Calculated properties

Within DD-r2SCAN, the complex formed by substitutional Te and substitutional Au (TeSi–AuSi) in Si-I (M$_{tot}$ = 2 μ_B at q = +1, M$_{tot}$ = 1 μ_B at q = 0) (remark: the spin is unsure; such values missed their lab check) is found to have an emission width at 0 K (electron capture at charge +1) of 0.11 eV and an emission width at 0 K (hole capture at charge 0) of 0.11 eV.

an adatom of Au on the S face on free-standing monolayer MoSSe (Janus 2H) was studied in HSE (remark: such values missed their lab check), where its transition level above valence band (+1/0) equals 0.86 eV, its transition level below conduction band (+1/0) equals 1.25 eV, its transition level relative to the vacuum level (+1/0) equals -5.21 eV, its transition level above valence band (0/-1) equals 2.24 eV, its transition level below conduction band (0/-1) equals -0.14 eV and its transition level relative to the vacuum level (0/-1) equals -3.83 eV.

a free-standing (100) film of 8 cation layers cut from tetragonal (P42/nmc) HfO2 (indexed on a 3.6 × 3.6 × 5.2 Å cell, with 2 × (O replaced by 2 F) on each face per 37 Å² cell) was studied in r2SCAN on r2SCAN+rVV10 geometries (remark: not checked against measurements; it may have no barrier to the lower form; only metastable), where its surface energy (mean of both faces, relative to the crystal and free HF and H2O at 0 K) equals -0.47 J/m2, its energy relative to the bulk monoclinic (P21/c) phase and free HF and H2O at 0 K equals 13.2 meV per cation and its magnitude of the difference between its faces' vacuum levels equals 0.00 eV.

Within rev-vdW-DF2, the reaction Al(dmap)* → Al* + dmap* on Ni(111) (dmap: 1-dimethylamino-2-propoxide) (remark: this method puts whole depositions too far uphill) is found to have a reaction energy (each species adsorbed separately) of 1.18 eV.

Within r2SCAN+rVV10//rev-vdW-DF2, SiH$_{3}$Cl* → SiH$_{2}$Cl* + H* on O-precovered, Si-terminated tetragonal MoSi$_{2}$(112) (12.1 O/nm²) (slab area 1.24 × 10⁻¹⁴ cm² per cell) (remark: the same calculation in rev-vdW-DF2 missed its lab check on clean surfaces' barriers; the layer has a lower arrangement that the search missed; the surface itself rearranges; may include a further rebuilding of the surface; it binds differently on the clean surface) is found to have an energy of the transition state less that on the clean surface, both relative to the gas of 0.96 eV.

Within rev-vdW-DF2//r2SCAN+rVV10, the etch step *AlF2 + *F → AlF3(g) (the Al is an adatom, and takes F from the terrace) on Al(111) + 8.2 F nm⁻² (terrace) (periodic surface cell, 1.10 nm² in area) (remark: not checked against measurements; another form of the site takes a further ligand with no barrier; other bonds change too; the saddle may be that of another motion) is found to have an activation barrier (from the start of the path) of 0.16 eV and an overall barrier (largest rise from any state to a later one, desorption included) of 1.85 eV.

Within optB88-vdW//r2SCAN+rVV10, the reaction Ru(dmbd)(CO)3 → Ru(dmbd)(CO)2* + CO (Ru(dmbd)(CO)3 = tricarbonyl(2,3-dimethylbutadiene)ruthenium) at a full inhibitor layer of (dimethylamino)trimethylsilane (bound by SiMe3(NMe2) + H* → SiC3H9* + C2H7N; 0.7 per nm²) on methylated amorphous SiO2 (a model of SiOCH), with 2.8 Si-CH3 and 1.4 OH per nm² (1.45 nm² cell) (remark: not checked against measurements; from a constrained structure, not a true saddle; one patch of a glass that a learned potential made; the slab may have a lower form) is found to have a transition-state energy (relative to the separated reactants) of 1.05 eV, an activation barrier (from the adsorbed state) of 1.84 eV and a shift of the transition-state energy by the inhibitor (inhibited less uninhibited surface, each at its best site) of 0.36 eV.

wurtzite Ga0.75Sc0.25N with Gd on 2.08% of the cation sites (stress-free, one quasi-random Ga35Sc12GdN48 cell) was studied in GGA-PBEsol (remark: the same calculation in r2SCAN+rVV10 missed its lab check), where its optical permittivity perpendicular to c equals 6.23 and its optical permittivity along c equals 6.40.

Within HSE06 on r2SCAN+rVV10 geometries, a parallel bilayer of Bi2Se3 on InSe in AbbA CaBcA stacking (site letters run upward, cations lowercase and anions uppercase, layers constrained to equal in-plane lattice constants) (remark: not checked against measurements) is found to have a valence band maximum relative to the vacuum above (at 0.12 of the way from Γ to K) of -6.011 eV, a share of the valence band maximum on layer 1 from the bottom of 51 %, a share of the valence band maximum on layer 2 from the bottom of 49 %, a conduction band minimum relative to the vacuum above (at Γ) of -4.742 eV, a share of the conduction band minimum on layer 1 from the bottom of 8 % and a share of the conduction band minimum on layer 2 from the bottom of 92 %.

An O atom (neighbours Ga at 1.87 Å (which has 5 O), Ga at 1.99 Å (5 O), In at 2.08 Å (6 O); 2.54 Å from the defect) at interstitial H (charge -1; as H on metal; nearest metals In at 1.9 Å, In at 1.9 Å, Ga at 2.5 Å, Ga at 2.6 Å and In at 3.2 Å) in amorphous In-Ga mixed oxide with a molar In-to-Ga ratio of 2:1 was studied in LAK ΔSCF on r2SCAN geometries (remark: not checked against measurements; a learned potential made the glass; usually not the lowest form at this charge; includes a lasting rearrangement of the glass; without the cell's charged background, about 0.2 eV higher per unit of positive charge), where its core-level O 1s binding-energy shift (relative to its element's mean in the defect-free film) equals -0.51 eV.

Within a collision-limit estimate on ωB97M(2)//PBE0-D3(BJ), the gas-phase reaction [GaEt]2 → 2 GaEt (remark: not checked against measurements; at the collision or kT/h limit) is found to have a log10 of an upper bound on the high-pressure rate constant in s⁻¹ (200 °C) of 13.0, a log10 of an upper bound on the high-pressure rate constant in s⁻¹ (300 °C) of 13.1 and a log10 of an upper bound on the high-pressure rate constant in s⁻¹ (400 °C) of 13.1.

Within binary-encounter-Bethe (BEB) theory on Hartree-Fock orbitals with an ωB97M-V threshold, gaseous IO2 (name: iodine dioxide) (remark: not checked against measurements; its ionization threshold is unsure) is found to have an electron-impact ionization rate coefficient (Maxwellian electrons, kT = 2 eV) of 9.1e-17 m³/s, an electron-impact ionization rate coefficient (Maxwellian electrons, kT = 3 eV) of 8.7e-16 m³/s, an electron-impact ionization rate coefficient (Maxwellian electrons, kT = 5 eV) of 6.6e-15 m³/s and an electron-impact ionization rate coefficient (Maxwellian electrons, kT = 10 eV) of 3.9e-14 m³/s.

Within r2SCAN+rVV10, a surface Mo atom (bonded to O and 10 Mo, and to S of the adsorbate; 1.1 Å below the adsorbate-free surface's top heavy atom) beside intact adsorbed EtSH on (110) surface of molybdenum with a 2×1 superstructure of oxygen in threefold hollows at half-monolayer coverage (at a coverage of 0.89/nm²) (remark: at best metastable, as a reacted form is lower) is found to have a bond length Mo-O of 2.08 Å, a shortest bond length Mo-Mo of 2.64 Å, a longest bond length Mo-Mo of 3.19 Å and a bond length Mo-S (to the adsorbate) of 2.45 Å.

O at the coincidence interface of Cu(111) with O-terminated α-quartz SiO2(0001) (lowest-energy interstitial site, 1 solute per 0.66 nm², 4:1 surface-cell coincidence, twist 0°, SiO$_{2}$ strain 2.8% and 2.8%) was studied in r²SCAN (remark: not checked against measurements; an idealized interface, with no sites tried inside the SiO2), where its segregation energy from an interstitial site in bulk Cu (negative if bound) equals -1.20 eV.

The reaction BH3(g) + H* → BH2* + H2(g) (exchange with a surface group; the two bonds swap partners) at a surface Si atom on Si(001)-(2×1):H with a single P atom directly beneath the reaction site (slab model with a 2.36 nm² lateral cell) was studied in r2SCAN+rVV10, where its length of the new B-Si bond in the product equals 1.94 Å.

gaseous Ir(OMe)3⁻ (doublet, anion of: trimethoxoiridium) was studied in ωB97X-D3(BJ), where its Hirshfeld charge on the Ir atom equals 0.13 e, its least positive Hirshfeld charge on one methoxo ligand equals -0.40 e, its most positive Hirshfeld charge on one methoxo ligand equals -0.33 e, its Hirshfeld spin population on the Ir atom equals 0.78, its lowest Hirshfeld spin population on one methoxo ligand equals 0.00 and its highest Hirshfeld spin population on one methoxo ligand equals 0.11.

Within LC-ωPBE-D3(BJ)/SMD//B3LYP-D4, the aqueous cleavage of the Si-O bond of Si(OSiH3)2(CH3)-OSiH3 (a cluster model of a low-k organosilicate) by water (helped by H2PO4⁻) (3 extra explicit H2O, [etchant] = 1 M, associative pathway) (remark: this method missed its lab check) is found to have a Gibbs energy barrier at 25 °C (largest rise from the reactants or any minimum reached first) of 81.1 kJ/mol and a log10 of the Eyring rate per bond in s⁻¹ (25 °C, 1 mol/L of etchant) of -1.4.

Si-Ge bond oxidation by H$_{2}$O$_{2}$ + H$_{3}$O⁺ (aqueous, SiH$_{2}$(GeH$_{3}$)-GeH$_{3}$ cluster as a model for SiGe) (+3 explicit H2O, [preassociated etchant] = 1 M, one-step oxidation) was studied in ωB97M-V/SMD//B3LYP-D4 (remark: this method missed its lab check; the change with temperature is unreliable; ωB97M-V's barriers for Ge and SiGe are far above those from measured etch rates), where its Gibbs energy barrier at 80 °C (largest rise from the reactants or any minimum reached first) equals 141.0 kJ/mol and its log10 of the Eyring rate per bond in s⁻¹ (80 °C, 1 mol/L of preassociated etchant) equals -8.0.

Within r²SCAN, the 11 O atoms (those within 4 Å of the defect) at an O vacancy (charge +2; the missing O was bonded to 1 In and 2 Ga; nearest metals In at 2.2 Å, Ga at 3.0 Å, Ga at 3.0 Å, Zn at 3.1 Å and Ga at 3.4 Å) in amorphous mixed oxide of indium, gallium and zinc in the atomic proportions 1:1:2 (remark: not checked against measurements; a learned potential made the glass; without the cell's charged background, about 0.2 eV higher per unit of positive charge) is found to have a mean initial-state O 1s binding-energy shift (relative to the same atoms without the defect) of 0.23 eV.

CH3N(CH3)CH2C(CH3)O adsorbed on Cu(111) was studied in rev-vdW-DF2 (remark: this method missed its lab check), where its adsorption energy (negative if bound) equals -0.86 eV and its formation energy (against CH4(g), H2O(g), NH3(g) and H2(g)) equals 4.56 eV.

Within RPBE//r2SCAN+rVV10, the etch step (*Ge)3GeCl + HF(g) → (*Ge)3GeF + HCl(g) (HF replacing Cl) on Cl-terminated Ge(111) (one Cl per surface Ge atom) (simulation box with 1.25 nm² in-plane area) (remark: not checked against measurements) is found to have an adsorption energy before reaction (negative if bound) of 0.02 eV, a reaction energy (from the separated reactants to the separated products) of 0.16 eV, a reaction energy (from the separated reactants to the adsorbed products, before desorption) of 0.14 eV and a desorption energy of the gaseous product of 0.02 eV.

Mg-Mo co-doped wurtzite GaN with 12.5% Mg and 4.17% Mo on the cation sites (0 GPa, Ga$_{40}$Mg$_{6}$Mo$_{2}$N$_{48}$ quasirandom supercell, single configuration) was studied in LDA (remark: not checked against measurements), where its electromechanical coupling kt² equals 2.9 %.

O-vacancy defect near the interface between GeO$_{2}$ and Ge(001) (0.6 Å into the amorphous GeO2 from interface 1, total charge 0, reaction: Ge-Ge + H2O → Ge-OH + H-Ge) was studied in HISS + transition-state theory with a kT/h prefactor (remark: one path at one site in one model; an end point may not be fully relaxed; may include a change elsewhere in the stack; not checked against measurements), where its log10 of the zero-point-corrected forward rate per second (at 125 °C) equals 6.9, its log10 of the zero-point-corrected forward rate per second (at 400 °C) equals 9.6, its log10 of the zero-point-corrected reverse rate per second (at 125 °C) equals -3.0 and its log10 of the zero-point-corrected reverse rate per second (at 400 °C) equals 3.7.

Within TASK on r2SCAN geometries, c-Ge (Fd-3m) at a substitutional Sb doping level of 6.8×10²⁰ cm⁻³ (atomic fraction 1.56%) (periodically repeated neutral dopants, lattice constants fixed at the undoped r2SCAN values, no SOC, L-point conduction band edge) (remark: not checked against measurements; the sampled k-points may miss some valleys) is found to have a Fermi level above the conduction band edge (undoped host with as many electrons in jellium) of 0.419 eV.

Within r²SCAN, a Zn atom (bonded to 4 O; 3.53 Å from the defect) at an O vacancy (charge 0; the missing O was bonded to 2 Ga and 1 Zn; nearest metals Ga at 1.4 Å, Zn at 1.8 Å, Ga at 2.1 Å, Ga at 3.3 Å and Zn at 3.3 Å) in amorphous Ga-Zn oxide (Ga:Zn = 1:1) (remark: such values missed their lab check; a learned potential made the glass) is found to have a quadrupole coupling C_Q of ⁶⁷Zn of -24.1 MHz and a field-gradient asymmetry η of 0.67.

Within HSE06 on r2SCAN geometries, a Zn atom (bonded to 4 O; 3.99 Å from the defect) at interstitial H (charge -1; as a hydroxyl; nearest metals Zn at 2.4 Å, Ga at 2.4 Å, Zn at 2.5 Å, In at 2.7 Å and In at 2.8 Å) in amorphous InGaZnO4 (remark: such values missed their lab check; a learned potential made the glass; metals trap two of the electrons, and in HSE06 such forms are almost never as stable as charge +1) is found to have a quadrupole coupling C_Q of ⁶⁷Zn of 12.0 MHz.

adsorbed PF$_{3}$ on Rh(211) was studied in rev-vdW-DF2, where its zero-point energy change on adsorption equals 0.05 eV, its net Bader charge on the adsorbate equals 0.04 e, its work function change on adsorption (one adsorbate per 1.07 nm²) equals 0.27 eV and its highest harmonic wavenumber of the adsorbate equals 823 cm-1.

Within a collision-limit estimate on r2SCAN-D4//PBE0-D3(BJ) with Lindemann falloff, the gas-phase reaction SiH3OCH3 → SiH2OCH3 + H (remark: not checked against measurements) is found to have a log10 of an upper bound on the rate constant in s⁻¹ (300 °C, in 100 Pa of N2) of -16.4.

Within GGA-PBEsol, Ge-alloyed polar Pca2₁ ZrO$_{2}$ with Ge on 6.25% of cation sites ((001) film, 0% biaxial strain, one Zr$_{30}$Ge$_{2}$O$_{64}$ SQS) (remark: not checked against measurements) is found to have a lattice constant a of 5.279 Å, a lattice constant b of 5.033 Å and a lattice constant c of 5.058 Å.

One Ar atom in a-ZrO$_{2}$ was studied in rev-vdW-DF2 on r2SCAN+rVV10 geometries (remark: not checked against measurements; a learned potential made the glass; in some cells a lower path may be missing, or what the saddle joins is unconfirmed, or the barrier is only a lower bound for its path), where its barrier to permeation (highest point of the easiest path through the glass, relative to the free gas, median over 5 cells) equals 5.22 eV and its barrier to diffusion (highest point of the easiest path through the glass, relative to the lowest site, median over 5 cells) equals 3.84 eV.

Within r2SCAN ΔSCF on r2SCAN+rVV10 geometries, a surface Ti atom (bonded to 8 Si, and to C of the adsorbate; level with the adsorbate-free surface's top heavy atom) beside reacted SiHMe3 (split into C3H9Si (on Si and Ti) and H (on Si and Ti)) on pristine (001) facet of C54-type TiSi$_{2}$ (at a coverage of 0.64/nm²) (remark: its lab check passed, but had no case like this; the thin slab distorts; the surface is metastable, as it has a lower form; its calibration, in a metal, may not carry over; other products may be lower) is found to have a core-level Ti 2p3/2 binding energy (from the Fermi level, calibrated to one measured line) of 453.94 eV.

The reaction PH3(g) → PH2* + H* (dissociative adsorption; PH2 goes to the Ge atom and H to the P atom) at the two atoms of one dimer (bare Ge and bare P) on clean Ge(001)-(2×1) (slab model with a 2.56 nm² lateral cell) was studied in transition-state theory on rev-vdW-DF2//r2SCAN+rVV10 (remark: r2SCAN+rVV10 missed its lab check on barriers; the adsorbed state is at another site), where its log10 of the rate constant of crossing the barrier in s⁻¹ (from the adsorbed state, 300 °C) equals 5.1, its log10 of the rate constant of crossing the barrier in s⁻¹ (from the adsorbed state, 400 °C) equals 6.2 and its log10 of the rate constant of crossing the barrier in s⁻¹ (from the adsorbed state, 500 °C) equals 7.0.